Q: What does HSE06 give for substitutional chlorine on the oxygen site next to substitutional fluorine on the oxygen site in sapphire (aluminum(III) oxide) (charge-state-specific ground-state geometry) (remark: not checked against measurements)?
A: The change in formation energy at a hydrostatic volume change of -1.5% (charge -2, Fermi level at the valence band top) is 674 meV, the change in formation energy at a hydrostatic volume change of +1.5% (charge -2, Fermi level at the valence band top) is -674 meV, the change in formation energy at -2% biaxial strain in the (001) plane (charge -2, Fermi level at the valence band top) is 1477 meV, the change in formation energy at +2% biaxial strain in the (001) plane (charge -2, Fermi level at the valence band top) is -2091 meV, the change in formation energy at -1% strain under uniaxial stress along [100] in the most favourable orientation (charge -2, Fermi level at the valence band top) is 132 meV and the change in formation energy at +1% strain under uniaxial stress along [100] in the most favourable orientation (charge -2, Fermi level at the valence band top) is -472 meV.

Task: estimate the r²SCAN result for Rh [Fm-3m] (in tension along [211], other stresses relaxed) (remark: run without spin, though a magnetic state lies lower at the highest stress).
Answer: transverse strain (perpendicular to the load and to [01-1], at 1% tensile strain) -0.2 %, transverse strain (perpendicular to the load and to [01-1], at 2.5% tensile strain) -0.5 %, transverse strain (perpendicular to the load and to [01-1], at 5% tensile strain) -1.1 % and transverse strain (perpendicular to the load and to [01-1], at 7.5% tensile strain) -1.6 %

Q: What does HSE06 on r²SCAN geometries give for an O atom (bonded to 1 In and 3 Ga; to 1 In and 2 Ga without the defect; 2.38 Å from the defect) at an O vacancy (charge 0; the missing O was bonded to 2 In and 2 Ga; nearest metals Ga at 1.0 Å, Ga at 2.2 Å, In at 2.2 Å, In at 2.8 Å and Ga at 3.2 Å) in indium gallium oxide (amorphous, 1 In per 5 Ga) (remark: such values missed their lab check; a learned potential made the glass)?
A: The quadrupole coupling C_Q of ¹⁷O is -2.85 MHz.

Q: What does HSE06 on r²SCAN+rVV10 geometries give for polar orthorhombic (Pca21) ZrO2 with Lu on 6.25% of the cation sites and compensating vacancies on 1.56% of the O sites (0% biaxially strained (111) film, disorder represented by a single Zr30Lu2O63 SQS, concerted polarization flip, polar and spacer layers exchanging roles)?
A: The calculated band gap (at the transition state) is 5.21 eV.

Task: estimate the LAK on r²SCAN geometries result for an O atom (neighbours In at 2.04 Å (which has 6 O), In at 2.08 Å (7 O), In at 2.10 Å (3 O); 2.97 Å from the defect) at an O vacancy with one H 2.5 Å away (charge -1; as H on metal; the missing O was bonded to 3 In; the metals nearest to the vacant site are In at 1.6 Å, In at 1.9 Å, In at 2.2 Å, Ga at 3.2 Å and In at 3.5 Å) in indium gallium oxide (amorphous, 1 In per 1 Ga) (remark: such values missed their lab check; a learned potential made the glass; metals trap two of the electrons, and in HSE06 such forms are almost never as stable as charge +1).
Answer: quadrupole coupling C_Q of ¹⁷O 3.80 MHz and field-gradient asymmetry η 0.36

Task: estimate the optB86b-vdW on r²SCAN geometries result for dissolved Li in Zr [P63/mmc] (remark: the same calculation in r2SCAN missed its lab check).
Answer: equilibrium activation energy of diffusion as an interstitial, from its most stable site 1.80 eV

Q: What does rev-vdW-DF2 give for the band of the Hf-O stretch of O bonded to Hf and Mo (mixed with the Mo-O stretch of OH bonded to Hf and Mo; Hf-O stretch of OH bonded to Hf and Mo; the higher in wavenumber of 2 such; one mode per cell) at the reacting site after the step O-H* + MoO2Cl2 → O-MoO2Cl* + HCl on a-HfO2 terminated by OH at an areal density of 6.7 nm⁻² (supercell cross-section 1.2 nm²) (remark: such values missed their lab check in r2SCAN+rVV10; one small patch, and a learned potential made the glass; the product may have lower forms)?
A: The harmonic wavenumber is 557 cm-1.

Task: estimate the HSE06 ΔSCF result for an O atom (bonded to 2 Si at 1.65 to 1.68 Å with an angle of 129°; 4.0 Å from the defect's centre; 0.1 Å into the Si from the interface) at a Si vacancy (charge -2; 3.4 Å into the Si from the interface) in a stack of SiO2/Si(001) (model 3) (remark: atoms' shifts narrowly missed their lab check; one small model of the interface; includes this model's interface dipole).
Answer: core-level O 1s binding-energy shift (relative to the mean line inside the amorphous SiO2 without the defect) -2.46 eV

Task: estimate the HSE06 result for substitutional beryllium on the gallium site next to substitutional titanium on the gallium site in monoclinic gallium sesquioxide (charge +1, spin 1/2, on the Ga site with 4 O at a mean 1.84 Å and the Ga site with 6 O at a mean 2.00 Å, about Cs symmetry, nucleus: O with 1 Be at 1.59 Å and 2 Ga at 1.83 to 1.94 Å, 2.68 Å from the atom with the most spin, mean of 2 alike).
Answer: net p spin on the atom (in its PAW sphere) 0.021 electrons

Q: What does r²SCAN on HSE06 geometries give for substitutional silicon on the hafnium site next to interstitial hydrogen in hafnium zirconate [Pc] (polar orthorhombic phase, Hf and Zr in alternate (001) planes, charge 0, spin 1/2, about C1 symmetry, nucleus: Zr with 7 O at 2.09 to 2.31 Å, 3.3 Å from the atom with the most spin) (remark: this charge is never the stable one)?
A: The quadrupole coupling eQVzz/h of ⁹¹Zr is 18.6 MHz and the net spin on the atom (in its Voronoi cell) is 0.005 electrons.

Task: estimate the rev-vdW-DF2 result for the TiSi2(131) surface step SiHCH3(ad) → SiCH3(ad) + H(ad) (Strukturbericht C54, Si/Ti-terminated, cell edges a < b < c) (remark: this method missed its lab check).
Answer: activation barrier from the adsorbed reactant 0.32 eV

Task: estimate the r²SCAN+rVV10 result for the reaction Si-C + H2S → Si-SH + H-C of one molecule with one Si-C bond in hydrogenated amorphous silicon carbide (a-SiC:H, 42 at.% H, Si40C44H60 cell) (for one 1.9 Å bond chosen for a low-energy transition state, attacked Si bonded to 4 C, leaving C bonded to 4 Si at 84°, 104° and 136° to that bond) (remark: not checked against measurements; the glass is a bond-switching model).
Answer: energy of the molecule beside the bond before it reacts (relative to the free gas and the empty glass) 0.03 eV

Task: estimate the optB88-vdW on rev-vdW-DF2 geometries result for an ordered monolayer of the phosphonic acid C18H39O3P (R-PO(OH)2 → RPO3H* + ½ H2, R = octadecyl) on adsorbate-free Ti(0001) surface (surface density 4.49 molecules per nm², 1 in each cell) (remark: not checked against measurements; r2SCAN+rVV10's magnetism here may be an artefact; noisy by about 0.05 eV).
Answer: work function of the uncoated surface 4.59 eV

Q: What does ωB97X-D3(BJ) give for gaseous YEt2(OH) (name: diethyl(hydroxo)yttrium)?
A: The Hirshfeld charge on the Y atom is 0.76 e, the Hirshfeld charge on each ethyl ligand is -0.22 e and the Hirshfeld charge on the hydroxo ligand is -0.32 e.

Task: estimate the HSE06 result for substitutional beryllium on the aluminum site next to substitutional carbon on the nitrogen site in aluminium nitride (charge -1, spin 1/2, about C3v symmetry, nucleus: Al with 4 N at 1.89 to 1.90 Å, 4.79 Å from the atom with the most spin, mean of 3 alike) (remark: the isotropic part lacks core polarization).
Answer: principal ²⁷Al hyperfine value (smallest in size) 6.60 MHz, principal ²⁷Al hyperfine value (middle in size) 6.77 MHz and principal ²⁷Al hyperfine value (largest in size) 9.78 MHz

Task: estimate the r²SCAN-D4//ωB97X-D3(BJ) result for gaseous Ni(OH)(hfac) (name: (hexafluoroacetylacetonato)(hydroxo)nickel) (remark: not checked against measurements; a ground state's spin is unsure; this method's vertical and adiabatic electronic energies are in an impossible order, so at least one is poor).
Answer: adiabatic ionization energy 9.64 eV

Q: What does PBEsol give for monoclinic Hf0.5Zr0.5O2, space group P21/c, with Sr on 6.25% and Ta on 12.5% of cation sites (no applied stress, one SQS realization with cell contents Hf13Zr13Ta4Sr2O64) (remark: not checked against measurements)?
A: The energy relative to the polar Pca21 phase is -64.2 meV per formula unit.

Q: What does ωB97M-V/SMD//B3LYP-D4 give for the transition state in the aqueous cleavage of the Ge-Ge bond of GeH2(OH)-GeH3 (a cluster model of germanium) by acid hydrolysis with H3O⁺ (3 further explicit waters, etchant at 1 mol/L, direct path with no adduct; at this point: Ge-O forms, Ge-Ge breaks and H transfer)?
A: The Ge-Ge Wiberg bond order (bond to the leaving group) is 0.12, the intrinsic atomic orbital charge on the central Ge is 1.17 e, the intrinsic atomic orbital charge on the leaving Ge is -0.33 e and the Ge-O Wiberg bond order (forming bond) is 0.62.

Task: estimate the r²SCAN result for a free-standing 1.94 nm thick (100) film of IrSi [Pnma] (21 atomic layers, both faces Si-terminated and cut 1.00 Å above the next Ir layer, 300 K, current along [001]) (remark: not checked against measurements).
Answer: ballistic conductance per width (Fermi level shifted by -0.2 eV) 10.3 G₀/nm, ballistic conductance per width (Fermi level shifted by -0.1 eV) 9.84 G₀/nm, ballistic conductance per width (Fermi level shifted by +0.1 eV) 8.83 G₀/nm and ballistic conductance per width (Fermi level shifted by +0.2 eV) 10.1 G₀/nm

Q: What does r²SCAN give for an O atom (bonded to 1 Ga and 3 Zn; 2.86 Å from the defect) at interstitial H (charge -1; as a hydroxyl; nearest metals Zn at 2.3 Å, Zn at 2.5 Å, Zn at 2.5 Å, Zn at 2.6 Å and Zn at 2.9 Å) in amorphous In-Ga-Zn oxide (In:Ga:Zn = 1:1:4) (remark: not checked against measurements; a learned potential made the glass; metals trap two of the electrons, and in HSE06 such forms are almost never as stable as charge +1; includes a lasting rearrangement of the glass; without the cell's charged background, about 0.2 eV higher per unit of positive charge; with the core hole its sign may differ)?
A: The initial-state O 1s binding-energy shift (relative to its element's mean in the defect-free film) is 0.52 eV and the initial-state O 1s binding-energy shift (relative to the same atom without the defect) is 0.04 eV.

Task: estimate the r²SCAN-D4/SMD//B3LYP-D4 result for the aqueous Si(CH3)(NH2)2-NHSiH3 + H3PO4 + H3O⁺ reaction (Si–N cleavage, SiCN cluster model) (microsolvated by 3 additional H2O, c(preassociated etchant) = 1 mol/L, associative path) (remark: this method missed its lab check).
Answer: Gibbs energy of the product complex relative to the separated reactants (25 °C) -86.7 kJ/mol

Task: estimate the RPBE//r²SCAN+rVV10 result for the etch step *In + *OH + HF(g) + NH3(g) → *In-F + H2O(g) + NH3(g) (HF turning OH into H2O, with NH3 as the proton's relay) on hydroxylated bixbyite In2O3(111) with 3.4 OH per nm² in bridging sites (supercell cross-section 1.78 nm²) (remark: not checked against measurements).
Answer: co-adsorption energy of both molecules before reaction (negative if bound) -1.09 eV, reaction energy (from the separated reactants to the separated products) 0.11 eV, reaction energy (from the separated reactants to the separated products, at the best site found) -0.48 eV and reaction energy (from the separated reactants to the adsorbed products, before desorption) -0.86 eV

Q: What does r²SCAN give for carbon on the hafnium site near the interface of a-HfO2 on a-SiO2 (0.1 Å into the amorphous SiO2 from interface 2, at a site bonded to 7 O, Fermi level at the VBM of amorphous HfO2, against graphite and hcp Hf) (remark: one site in one model; includes a wider rearrangement of the stack; not checked against measurements)?
A: The formation energy (charge +1) is 8.09 eV.

Task: estimate the PBEsol ΔSCF on r²SCAN geometries result for substitutional indium on the gallium site next to substitutional scandium on the gallium site in gallium mononitride (charge 0, atom: N with 2 Ga at 1.92 Å, 1 Sc at 2.05 Å and 1 In at 2.10 Å, 2.1 Å from the defect) (remark: such values missed their lab check).
Answer: core-level N 1s binding-energy shift (relative to the perfect crystal) -0.47 eV